Simulation summary

crystal	symmetry	system	theory	remark	ΔE relative to the Cc configuration [meV atom⁻¹]
Cu₂SiSe₃	Cm	Cm-type ordering	LDA	doubtful: it includes the strain energy of another functional's geometry	88.83
MgZn2Te3	Imm2	-	r2SCAN	-	0.245
CdGePAs	C2	-	PET-OMAD-S (machine-learned potential)	-	3.919
MgCd2Te3	Cm	Cm order	HSE06	-	0.069